Crystal  Symmetry  Case  Method  Perpendicular strain ε⊥ along the (001) normal [%]
LaNbO₄ (lanthanum niobate)  I4₁/a  -0.75% (001) biaxial strain  PBE  0.691
Fe₇PtPd₆ intermetallic  P4/mmm  -0.75% (001) biaxial strain  PBEsol  0.791
CuAu-ordered InGaSb2  P-4m2  -2% biaxial strain in the (001) plane  PBEsol  1.990
strontium titanium niobium oxide (Sr₂TiNbO₆)  P4/mmm  +1.5% (001) biaxial strain  PBEsol  -0.774